Computed values

[DFT (r2SCAN)] K4HgSb2 [#166]: theoretical density = 3.198 g cm⁻³, ⟨dNN⟩ = 3.192 angstrom, lattice parameter a = 6.017 angstrom, c lattice constant = 29.84 angstrom, average first-shell bond length around the K site = 3.905 angstrom